DFT results

Calculations on MgPd5Al6 (Cmmm) with DFT (r2SCAN) yield a reflectivity at 450 nm of 47 %, a reflectivity at 550 nm of 49 %, a reflectivity at 633 nm of 47 % and a reflectivity at 650 nm of 46 %. With r2SCAN+rVV10, we obtain for Rb4NaAt5 (R-3m, no. 166) a formation enthalpy of -1.5 eV per atom. With r2SCAN+U, we obtain for Ni2PdF8 (C2/m, no. 12) an elastic tensor component C44 of 28.7 GPa, an elastic tensor component C55 of 23.1 GPa, an elastic tensor component C66 of 24.5 GPa, an elastic tensor component C15 of 18.4 GPa, an elastic tensor component C25 of -8.7 GPa and an elastic tensor component C35 of -3.3 GPa. Calculations on Sr2ZrF8 (C2/m, no. 12) with DFT (r2SCAN) yield an elastic tensor component C46 of 15.1 GPa. Calculations on TaNb2Pd8 (C2/m) with DFT (r2SCAN) yield a real relative permittivity (n² − k²) at 633 nm of 8.5 and an imaginary part of the relative permittivity at 633 nm of 27. With r2SCAN+rVV10, we obtain for RbCaPSe4 (P21/m, no. 11) an electron density-of-states effective mass of 0.70 mₑ, an effective density of states for electrons at T = 300 K of 1.5e+19 cm⁻³, an energy distance from the lowest conduction band to the next of 0.29 eV, a hole effective mass mp* of 1.3 mₑ, a hole DOS effective mass of 2.8 mₑ and an effective density of states in the valence band at 300 K of 1.2e+20 cm⁻³. Calculations on Zr4TaC4 (I4/m) with DFT (r2SCAN) yield a cohesive energy Ec of 7.66 eV per atom, a density of 7.81 g/cm³, an energy of formation including the spin-orbit interaction of -0.864 eV per atom and a cohesion energy calculated with SO coupling of 7.57 eV per atom. Calculations on K2CdHfS4 (P2/m) with DFT (r2SCAN) yield an Eg (r2SCAN, no SOC) of 1.38 eV.